initially bare α-Al2O3(1-102), after replacing 6.6 O per nm² by S, reaction O(surface) + H2S(g) → S(surface) + H2O(g), simulation cell with a 1.22 nm² cross-section parallel to the surface
functional: rev-vdW-DF2//r2SCAN+rVV10
remark: not checked against measurements; a rebuilt layer, which a real surface needn't reach
mean ΔE_rxn from zero up to this coverage: 0.67 eV
coverage-averaged reaction energy, 4.1 nm⁻² → this coverage: 0.69 eV

non-crystalline In-Ga oxide of metal composition In:Ga = 1:1, nearest metal to an H on metal at an O vacancy holding two H (charge 0)
functional: r2SCAN ΔSCF
remark: not checked against measurements; a learned potential made the glass; some sites include a lasting rearrangement of the glass
average In 3d binding energy shift for 7 sites occupied by In, with respect to the In average in the defect-free film: -0.03 eV
minimum In 3d core-level shift (CLS) across 7 In sites, referenced to the mean In binding energy in the defect-free film: -0.32 eV
XPS binding-energy shift of In 3d from the indium average in the defect-free film (highest value among 7 sites where the probed atom is In): 0.25 eV
1σ scatter in ΔEB(In 3d) over 7 sites where the atom is In: 0.20 eV

diamond cubic Si in Fd-3m, nearest-neighbor Se_Si–Te_Si pair, charge +1, spin 1/2, about C3v symmetry, nucleus: Si with 4 Si at 2.34 to 2.36 Å, 5.79 Å from the atom with the most spin, mean of 3 alike
functional: PBEsol on HSE06 geometries
remark: probably depends on the cell's size; sensitive to the k-mesh; the isotropic part lacks core polarization
isotropic HFCC of ²⁹Si: -15.4 MHz
b(²⁹Si) (A∥ = a + 2b): -0.48 MHz

Mo in Im-3m, periodically ordered alloy containing 1 Al_Mo per 16 Mo lattice sites, Mo15Al cell in Pm-3m, no net charge, uniaxial-stress tension in [100], other stress components zero
functional: r²SCAN
remark: not checked against measurements; earlier instabilities weren't tested
ideal tensile strength (first maximum of the true stress): 27.2 GPa
engineering strain corresponding to the ideal tensile strength: 13.6 %
change in ideal tensile strength relative to the pure host: -13.8 %

clean monoclinic HfO2(001) surface, surface Hf atom (bonded to 5 O, and to O of the adsorbate; 0.8 Å below the adsorbate-free surface's top heavy atom) beside intact adsorbed CO2, at a coverage of 0.95/nm²
functional: HSE06 ΔSCF on r2SCAN+rVV10 geometries
remark: its lab check passed, but had no case like this; the surface is metastable, as it has a lower form; its calibration, in a metal, may not carry over; less sure for a transition metal in a compound
Hf 4f7/2 core-level binding energy (CLBE, from the surface's pre-adsorption vacuum level, aligned to one measured peak): 22.25 eV

SiH2Cl2 adsorbed on Si-terminated C54-TiSi2(111) precovered with 1.7 C6H6 per nm², 1.82 nm² cell
functional: rev-vdW-DF2
remark: it may split as it lands
Bader charge on the adsorbate (net): -0.71 e
change in surface work function after adsorption: 0.42 eV
largest harmonic frequency of the adsorbed species: 2067 1/cm

zinc-blende ZnS, nearest-neighbor Al_Zn–Vac_S pair, ground-state configuration in each charge state
functional: HSE06
remark: the pair may not be bound; not checked against measurements
formation energy change ΔE_form at the VBM for defect charge +1 and a -1.5% hydrostatic change in cell volume: -53 meV
formation energy change ΔE_form at the VBM for defect charge +1 and a +1.5% hydrostatic change in cell volume: 38 meV
E_f(ε) − E_f(0) for charge state q = +1 with EF at the VBM, biaxial strain ε = -2% in the (001) plane, most favorable orientation: -102 meV
E_f(ε) − E_f(0) for charge state q = +1 with EF at the VBM, biaxial strain ε = +2% in the (001) plane, most favorable orientation: 81 meV
formation enthalpy change of the defect in charge state +1 with uniaxial loading along [110] to -1% strain, preferred orientation, Fermi energy at the valence-band edge: -30 meV
formation enthalpy change of the defect in charge state +1 with uniaxial loading along [110] to +1% strain, preferred orientation, Fermi energy at the valence-band edge: 17 meV

oxidative addition Pt(CH3)2(g) + PH3(g) → PtH(CH3)2(PH2)(g)
functional: transition-state theory with Eckart tunneling on PBE0-D3(BJ)//ωB97X-D3(BJ)
remark: the same calculation in ωB97M-V missed its lab check on rates; a lower saddle may exist; needs a change of spin, so may be far slower; may be far slower at low pressure; the pair may be trapped as a complex; a path in another spin may be far faster; strong spin-orbit coupling is left out
base-10 logarithm of the bimolecular rate constant in cm³ molecule⁻¹ s⁻¹ for the triplet path at 100 °C in the high-pressure limit: -25.9
base-10 logarithm of the bimolecular rate constant in cm³ molecule⁻¹ s⁻¹ for the triplet path at 200 °C in the high-pressure limit: -22.9
base-10 logarithm of the bimolecular rate constant in cm³ molecule⁻¹ s⁻¹ for the triplet path at 300 °C in the high-pressure limit: -21.0
base-10 logarithm of the bimolecular rate constant in cm³ molecule⁻¹ s⁻¹ for the triplet path at 400 °C in the high-pressure limit: -19.6

bare p(2×2) buckled-dimer (100) surface of germanium modified by adding 6.3 bromine atoms per square nanometer, recoil ejection of GeBr from the surface, one run with GeBr recoiling as a unit at an initial 7.012 eV along the outward normal, bound to the surface by 3 Ge–Ge bonds, its Ge starting 2.18 Å below the uppermost atom, 1.28 nm² supercell at 0 K
functional: r2SCAN molecular dynamics
restoring force on GeBr at 17.18 fs: 2.63 eV/Å
restoring force on GeBr at 39.28 fs: 3.38 eV/Å
restoring force on GeBr at 60.11 fs: 1.99 eV/Å
restoring force on GeBr at 88.26 fs: 1.24 eV/Å
restoring force on GeBr at 118.31 fs: 1.15 eV/Å
restoring force on GeBr at 154.31 fs: 0.82 eV/Å

second transition state in the aqueous oxidation of the Si-Si bond of Si(OH)-Si at a corner of a ten-atom cage cut from silicon and capped with H, as on a (111) face (a cluster model of silicon) by H2O2 with HCl, 3 further explicit waters, etchant at 1 mol/L, its parts already together, multistep oxidation; at this point: Si-O forms, Si-Si breaks, O-O breaks and H transfer
functional: B3LYP-D4/C-PCM
distance between the central Si and the leaving Si: 2.434 angstrom
imaginary frequency magnitude: 434 1/cm

fluorosilicate glass (SiOF) with 7% F (modelled as Si36F8O68), reaction Si-O + HBr → Si-Br + H-O of one molecule with one Si-O bond, at the bond with the lowest transition state found
functional: PBE0-D3(BJ) on r2SCAN+rVV10 geometries
remark: barely checked against measurements; the glass is a bond-switching model; probably about 0.2 eV too low, to judge by coupled cluster on molecules
energy barrier relative to the most stable pre-reaction complex at the bond: 1.36 eV

non-crystalline In-Ga oxide of metal composition In:Ga = 2:1, Ga atom (bonded to 5 O; 4.00 Å from the defect) at an O vacancy (charge 0; the missing O was bonded to 1 In and 2 Ga; nearest metals In at 1.8 Å, Ga at 1.8 Å, Ga at 2.7 Å, Ga at 3.0 Å and In at 3.6 Å)
functional: r²SCAN
remark: such values missed their lab check; a learned potential made the glass; the structure isn't a minimum in HSE06; it may ionize in a larger cell
gallium-71 quadrupolar coupling C_Q: 12.3 MHz
EFG asymmetry parameter η: 0.33

pristine copper (111) substrate, surface Cu atom (bonded to H and 9 Cu; level with the adsorbate-free surface's top heavy atom; one of 3 alike) beside reacted SiH3(OH) (split into H3OSi (on Cu) and H (on Cu)), at a coverage of 1.14/nm²
functional: PBEsol ΔSCF on r2SCAN+rVV10 geometries
remark: its lab check passed, but had no case like this; other products may be lower
EB(Cu 2p3/2) (EF = 0, calibrated to one experimental line): 932.70 eV
binding energy offset of the copper 2p3/2 photoemission peak from the substrate's own peak: -0.11 eV

pristine Ru(0001) slab, band of the antisymmetric C-H stretch of CH2 bonded to N and Ru (one mode per cell) at the reacting site after the step NMe2* → MeN=CH2* + H* (earlier: NMe2 is adsorbed alone), cell covering 1.0 square nanometres
functional: rev-vdW-DF2
remark: the product may have lower forms
average bond length for the stretching mode: 1.109 angstrom

the aqueous cleavage of the Si-O bond of SiF3-OSiH3 (a cluster model of SiO2) by HF, 6 further explicit waters, etchant at 1 mol/L, associative path
functional: LC-ωPBE-D3(BJ)/SMD//B3LYP-D4
remark: this method missed its lab check; no saddle was found, so a constrained structure stands in for it
first transition-state free energy referenced to the reactants at infinite separation (silicon–fluorine bond formation, 25 °C): 34.1 kJ/mol

Cl_O in amorphous In-Ga-Zn-O (In:Ga:Zn = 5:1:6), Fermi energy set to the CBM, with respect to ½Cl2 and ½O2
functional: r²SCAN
remark: a learned potential made the glass; not checked against measurements; the sites that gave a value needn't be typical; some sites trap no further electrons; some of its traps are shallow in r2SCAN, and may ionise in a larger cell
root-mean-square deviation of the formation energy from its site average, charge -1: 0.45 eV

non-crystalline In-Zn oxide of metal composition In:Zn = 2:1, O atom (bonded to 2 In and 2 Zn; 3.99 Å from the defect) at an O vacancy with one H 3.3 Å away (charge -1; as H on metal; the missing O was bonded to 3 In and 1 Zn; the metals nearest to the vacant site are In at 1.8 Å, In at 1.9 Å, In at 2.0 Å, In at 3.4 Å and In at 3.5 Å)
functional: r²SCAN
remark: not checked against measurements; a learned potential made the glass; metals trap two of the electrons, and in HSE06 such forms are almost never as stable as charge +1; without the cell's charged background, about 0.2 eV higher per unit of positive charge; with the core hole its sign may differ
ΔEB(O 1s, initial state) with respect to the pristine-film O average: 0.35 eV
O 1s binding energy shift without final-state effects, relative to the same atom in the absence of the defect: 0.01 eV

amorphous InGaZnO4 with 6.9 OH/nm², band of the O-H stretch of OH bonded to two Zn (one mode per cell) at the reacting site before the step O-H* + Si(OEt)4 → O-Si(OEt)3* + EtOH, cell covering 1.2 square nanometres
functional: r2SCAN+rVV10
remark: one small patch, and a learned potential made the glass
average bond length for the stretching mode: 0.961 angstrom
bond-parallel Cartesian force constant k∥ between the two bonded atoms: 50.0 eV/Å²

amorphous In-Ga-Zn oxide (In:Ga:Zn = 10:1:1), O atom (bonded to 2 In and 1 Ga; to 3 In and 1 Ga without the defect; 2.99 Å from the defect) at interstitial H (charge +1; as a hydroxyl; nearest metals In at 2.8 Å, In at 2.9 Å, In at 2.9 Å, In at 3.0 Å and In at 3.0 Å)
functional: r²SCAN
remark: not checked against measurements; a learned potential made the glass; includes a lasting rearrangement of the glass; without the cell's charged background, about 0.2 eV higher per unit of positive charge; with the core hole its sign may differ
ΔEB(O 1s, initial state) with respect to the pristine-film O average: 0.46 eV
O 1s binding energy shift without final-state effects, relative to the same atom in the absence of the defect: -0.02 eV

hydroxylated β-Ga2O3(010), with 5.8 terminal OH and 5.8 bridging OH per nm², Ga atom (in C2H6GaO3; bonded to O and C, and to 2 O of the surface) of the adsorbed product of the step O-GaMe2* + O3 → O-GaMe(OOOMe)* (earlier: GaMe3 binds at O-H and loses Me as CH4), coverage 0.73 per nm²
functional: PBEsol ΔSCF on r2SCAN+rVV10 geometries
remark: not checked against measurements; the product may have lower forms
Ga 2p3/2 XPS chemical shift vs. Ga bonded to 3 C in gas-phase TMGa: -0.35 eV

CH3NC(CH3)NCH2* on Al-terminated NiAl(100)
functional: r2SCAN+rVV10//rev-vdW-DF2
remark: the same calculation in rev-vdW-DF2 missed its lab check
adsorption energy E_ads (negative = bound): -4.57 eV
E_form (ref. CH4(g), NH3(g), H2(g)): 2.35 eV

Cu(111)/double-layer graphene coincidence interface containing Hf, one solute atom per 0.66 nm², matched at 12:13 surface cells, rotated by 16.1°, graphene strained by -1.5% and -1.5%
functional: rev-vdW-DF2
remark: the same calculation in r2SCAN missed its lab check; an idealized interface, with no sites tried inside the graphene
Rice-Wang change in cleavage work per impurity atom (negative when embrittling), impurity left on the Cu side of the cleaved interface: 0.53 eV

SiH3Cl adsorbed on Si-terminated IrSi(011) (axes b < a < c) precovered with 2.5 CH2CHCH2 per nm², 1.57 nm² of surface per periodic cell
functional: optB88-vdW//rev-vdW-DF2
remark: the same calculation in rev-vdW-DF2 missed its lab check on clean surfaces; an adsorbed state may be short-lived
adsorption energy penalty vs. the clean surface (positive = weaker binding): 0.02 eV

amorphous SnO2 with an O vacancy
functional: HSE06 (relaxed in HSE06)
remark: a learned potential made the glass; not checked against measurements
site-to-site standard deviation of the minimum single-hop vacancy migration barrier, q = +2: 0.42 eV

monoclinic ZrO2, point defect Tc_Zr, net magnetization 1 μB (q = -4), 0 μB (q = -5)
functional: HISS
remark: one charge is never the lowest (negative U)
offset ΔQ of the potential energy curve minima for charge states -4 and -5: 1.93 amu^½ Å
maximum atomic displacement between charge states -4 and -5: 0.13 angstrom

β-Si3N4(0001) with 6.0 NH2 and 6.0 NH per nm², band of the antisymmetric N-C stretch of CH3 bonded to N (2 modes per cell) at the reacting site after the step N-H* + SiMe2(NMe2)2 → N-SiMe(NMe2)2* + CH4, 1.5 nm² cell
functional: r2SCAN+rVV10
remark: such values missed their lab check in r2SCAN+rVV10; the product may have lower forms
min. harmonic freq. in the band: 1189 1/cm
max. harmonic freq. in the band: 1204 1/cm
harmonic frequency (E ⊥ surface): 1195 1/cm
IR frequency in the harmonic approximation, with the E-field along the surface: 1190 1/cm

Zn and Zr co-doped wurtzite AlN (8.33% and 8.33% of cation sites, respectively), (0001)-oriented film at -1% epitaxial strain, biaxial, one Al40Zn4Zr4N48 special quasirandom structure, uniform switching through the hexagonal layered (h-BN-type) phase
functional: PBEsol
remark: not checked against measurements
energy barrier for polarization reversal: 391.3 meV per formula unit
E_reversed − E_initial (dopants fixed in place): 2.0 meV per formula unit
½ΔP on switching, c-axis component: 129.5 μC/cm2

single Nb-for-Co substitution 0.2 Å under the mixed Al–Co termination of CoAl(110)
functional: RPBE on rescaled rev-vdW-DF2 geometries
remark: the same calculation in rev-vdW-DF2 missed its lab check on pure metals
ΔE for host + Nb(s) → host with Nb replacing one Co + Co(s, ferromagnetic): 1.23 eV
impurity segregation energy, E(this site) − E(same site type 4.1 Å deep): -1.29 eV

isolated In adatom at the B-type step (triangular microfacet) on Ag(111)
functional: transition-state theory on r2SCAN+rVV10
remark: this method missed its lab check on barriers; the prefactor is assumed, and may be tenfold off; only a scale, as the barrier is under 3 kT
exchange-mediated step-descent rate per path, 100 °C: 7.1e+10 s⁻¹
exchange-mediated step-descent rate per path, 250 °C: 1.5e+11 s⁻¹
exchange-mediated step-descent rate per path, 400 °C: 2.2e+11 s⁻¹

alpha-quartz SiO2, nearest-neighbor Hf_Si–Na_i pair, charge 0, spin 1/2, about C1 symmetry, nucleus: O with 1 Si at 1.58 Å, 1 Hf at 2.01 Å and 1 Na at 2.12 Å, 2.01 Å from the atom with the most spin
functional: DD-PBE0 on HSE06 geometries
remark: this charge is never the stable one
isotropic ¹⁷O hyperfine constant A_iso: -32.5 MHz
axial component of the ¹⁷O hyperfine tensor, (A∥ − A_iso)/2: -2.57 MHz
¹⁷O CQ: -3.53 MHz
Voronoi spin population of the atom: 0.046 electrons

the reaction W((CH3)3CN)2(N(CH3)2)2(g) + 12 O2(g) → W(s) + 12 CO2(g) + 15 H2(g) + 2 N2(g)
functional: RPBE//rev-vdW-DF2
remark: this method missed its lab check, putting depositions too far uphill
ΔE_elec of reaction: -41.82 eV
ΔrG at 200 °C, pi = 1 bar for every gas: -53.67 eV
ΔrG at 300 °C, pi = 1 bar for every gas: -55.58 eV
ΔrG at 400 °C, pi = 1 bar for every gas: -57.52 eV

ZrB2 in P6/mmm, AlB2-type structure, in tension along [2-1-10], other stresses relaxed
functional: r²SCAN
remark: past the first instability in r2SCAN
lateral strain ε_lat parallel to [0001] at 27.5% axial extension: -5.1 %
lateral strain ε_lat parallel to [0001] at 30% axial extension: -5.3 %
lateral strain ε_lat parallel to [0001] at 32.5% axial extension: -5.3 %